With r2SCAN meta-GGA, we obtain for an extra Ir atom in amorphous GeS2 (charge +3, mean over cells' lowest sites) (remark: this method missed its lab check; a learned potential made the glass; charge or spin leaves the guest in some cells; the guest binds to a flaw of the glass in some cells) a distance from Ir to its nearest atom of 2.38 Å.